Computed values

At the r2SCAN+rVV10 level, a loss peak (mostly the O-H stretch of weakly hydrogen-bonded OH bonded to Si; the lower in wavenumber of 2 such) in the infrared difference spectrum (after less before, reacting groups only, field normal to the surface, 20 cm-1 line width) of the step O-H* + Ru(EtCp)(dmpd) → O-Ru(EtCp)* + Hdmpd (dmpd = 2,4-dimethylpentadienyl) on SiO2(101) (α-cristobalite, 4.9 single silanols/nm²) (1.6 nm² surface cell) (remark: such values missed their lab check in r2SCAN+rVV10; the product may have lower forms) shows a harmonic wavenumber of 3697 cm-1.